DFT results

Q: What does r²SCAN on r²SCAN+rVV10 geometries give for a slab model of the orthorhombic Pca21 HfO2 (111) surface (free-standing, 2 cation layers) (polarized along c, with OH⁻ and H⁺ bound to the positive and negative surfaces respectively, each at a coverage of 1 per 45 Å²) (remark: not checked against measurements)?
A: The surface energy (mean of both faces, relative to the crystal and free H2O at 0 K) is 1.05 J/m², the relative energy ΔE taking the bulk m-phase (P21/c) and isolated H2O at 0 K as zero is 798.6 meV per cation, the bulk energy difference ΔE, parent phase minus monoclinic (P21/c) phase is 61.7 meV per cation and the E_ads per charge pair put on the faces of the bare film by taking up H2O (negative if favourable) is -1.745 eV.

Task: estimate the r²SCAN+rVV10 result for a slab model of the orthorhombic Pca21 ZrO2 (001) surface (free-standing, 8 cation layers) (polar c axis, F⁻ adsorption on the positive face and F-for-O substitution on the negative face, 1 of each per 27 Å² surface cell) (remark: not checked against measurements).
Answer: surface energy (mean of both faces, relative to the crystal and free HF and H2O at 0 K) 1.20 J/m², energy with respect to the bulk monoclinic (P21/c) phase and isolated HF and H2O molecules at 0 K 284.0 meV per cation, bulk energy difference ΔE, parent phase minus monoclinic (P21/c) phase 34.8 meV per cation and vacuum level step across the film (positive-polarization side minus negative-polarization side) -0.94 eV

Task: estimate the PBEsol on r²SCAN+rVV10 geometries result for a T-phase (P42/nmc) Hf0.5Zr0.5O2 (112) film with 8 layers of metal ions and vacuum on both sides (indexed using lattice parameters 3.6, 3.6 and 5.2 Å, alternating planes of hafnium and zirconium, uptake of 3 HF per 37 Å² cell on each face) (remark: not checked against measurements; it may have no barrier to the lower form; only metastable).
Answer: surface energy (mean of both faces, relative to the crystal and free HF at 0 K) -0.93 J/m² and relative energy ΔE taking the bulk m-phase (P21/c) and isolated HF at 0 K as zero -159.5 meV per cation